First-principles data

At the RPBE level, the (100) surface of Pt2GeSi [Pmn21] (3.6 Å film) (remark: doubtful: it includes the strain energy of another functional's geometry) shows a surface energy of 0.65 J m⁻².

According to PBEsol, the (11-20) surface plane of hexagonal Cs2TiPCl [P-6m2, No. 187] (t_film = 6.4 Å) has a surface energy of 0.16 J m⁻².

According to PET-OMat-S (machine-learned potential), the (010) surface plane of orthorhombic LiSr2Ge3 [Pnnm, No. 58] (t_film = 11.7 Å) has a surface energy of 0.34 J m⁻².

At the PET-OMAD-S (machine-learned potential) level, the (001) surface of NbIrGe [Pnma] (3.7 Å film) shows a surface energy of 2.09 J m⁻².

According to PBE, the (110) surface plane of monoclinic CoAuSb4 [P2/m, No. 10] (t_film = 6.3 Å) (remark: doubtful: it includes the strain energy of another functional's geometry) has a surface energy of 0.56 J m⁻².

According to r2SCAN, the (110) surface plane of tetragonal TaWO4 [I41md, No. 109] (t_film = 4.9 Å) (remark: doubtful: it includes the strain energy of another functional's geometry) has a surface energy of 1.68 J m⁻².

At the PET-OMat-S (machine-learned potential) level, the (110) surface plane of tetragonal AuInSn2 [P4/mmm, No. 123] (t_film = 7.3 Å) shows a surface energy of 0.33 J m⁻².

According to LDA, the (110) surface of TiTaSi4 [F222] (6.2 Å film) (remark: doubtful: it includes the strain energy of another functional's geometry) has a surface energy of 2.91 J m⁻².

According to BLYP, the (11-20) surface plane of trigonal Ga3PAsSb [P3m1, No. 156] (t_film = 4.1 Å) (remark: doubtful: it includes the strain energy of another functional's geometry) has a surface energy of 0.23 J m⁻².

According to PBEsol, the (100) surface plane of orthorhombic MgCd2S3 [Pmn21, No. 31] (t_film = 8.2 Å) has a surface energy of 0.49 J m⁻².

At the PBE level, the (100) surface plane of orthorhombic ZrPtGe2 [Pmn21, No. 31] (t_film = 6.2 Å) shows a surface energy of 1.13 J m⁻².

At the r2SCAN+rVV10 level, the (11-20) surface plane of hexagonal InCu2Sb [P-6m2, No. 187] (t_film = 10.5 Å) shows a surface energy of 1.08 J m⁻².

At the PET-OMAD-S (machine-learned potential) level, the (110) surface plane of tetragonal IrCuAl2 [P4/mmm, No. 123] (t_film = 4.2 Å) shows a surface energy of 1.60 J m⁻².

According to PBE, the (010) surface of GeZrO4 [Cmmm] (13.4 Å film) (remark: doubtful: it includes the strain energy of another functional's geometry) has a surface energy of 0.91 J m⁻².

At the SevenNet-0 (machine-learned potential) level, the (100) surface plane of tetragonal MoGeSi [I4mm, No. 107] (t_film = 6.5 Å) shows a surface energy of 1.28 J m⁻².

At the PBEsol level, the (010) surface plane of monoclinic ordered In0.5Ga0.25Al0.25As0.75P0.25 [Cm, No. 8] (t_film = 4.1 Å) shows a surface energy of 0.55 J m⁻².

At the r2SCAN level, the (100) surface plane of tetragonal In3PAs2 [I-4m2, No. 119] (t_film = 4.3 Å) shows a surface energy of 0.50 J m⁻².

According to PBE, the (110) surface of Ti2GaAl [Pmmm] (6.9 Å film) has a surface energy of 1.60 J m⁻².

According to LDA, the (001) surface plane of α-NaVO3 (t_film = 11.1 Å) (remark: doubtful: it includes the strain energy of another functional's geometry) has a surface energy of 0.57 J m⁻².

According to LDA, the (110) surface plane of CsCl-type LiAg (t_film = 11.1 Å) (remark: doubtful: it includes the strain energy of another functional's geometry) has a surface energy of 0.81 J m⁻².

According to LDA, the (110) surface plane of thortveitite-type Cd2As2O7 [C2/m, No. 12] (t_film = 16.4 Å) (remark: doubtful: it includes the strain energy of another functional's geometry) has a surface energy of 0.68 J m⁻².

At the r2SCAN+D4 level, the (110) surface plane of CsCl-type CsAu (t_film = 15.5 Å) (remark: doubtful: it includes the strain energy of another functional's geometry) shows a surface energy of 0.22 J m⁻².

According to AM05, the (10-10) surface plane of hexagonal ordered Mg0.5Zn0.5Se [P63mc, No. 186] (t_film = 10.8 Å) has a surface energy of 0.47 J m⁻².

According to LDA, the (001) surface plane of tetragonal MgCuAs [P4/nmm, No. 129] (t_film = 12.6 Å) (remark: doubtful: it includes the strain energy of another functional's geometry) has a surface energy of 0.75 J m⁻².

At the SevenNet-l3i5 (machine-learned potential) level, the (100) surface of Co2NiCu [I4/mmm] (3.4 Å film) shows a surface energy of 1.86 J m⁻².

According to SevenNet-0 (machine-learned potential), the (110) surface of IrCo3 [Cmc21] (13.1 Å film) has a surface energy of 2.24 J m⁻².

According to PBE, the (001) surface plane of B20 RhSi (t_film = 4.7 Å) has a surface energy of 1.35 J m⁻².

At the PET-MAD-S 1.6 (machine-learned potential) level, the (010) surface plane of orthorhombic RuIrGe2 [Pmn21, No. 31] (t_film = 11.8 Å) shows a surface energy of 2.24 J m⁻².

At the PBE level, the (001) surface of rutile VO2 [P42/mnm] (7.1 Å film) shows a surface energy of 1.25 J m⁻².

According to PBE+D3, the (110) surface plane of chalcopyrite CuAlS2 (t_film = 7.5 Å) (remark: doubtful: it includes the strain energy of another functional's geometry) has a surface energy of 0.78 J m⁻².

At the PET-OMAD-S (machine-learned potential) level, the (010) surface of Si2C [C2221] (11.0 Å film) (remark: doubtful: the cells may differ in a second way, such as a distortion that only some of them made, so their differences needn't come from the stated change) shows a surface energy of 1.26 J m⁻².

At the PBE+D3 level, the (11-20) surface plane of trigonal GaAl2N3 [P3m1, No. 156] (t_film = 7.8 Å) (remark: doubtful: it includes the strain energy of another functional's geometry) shows a surface energy of 2.41 J m⁻².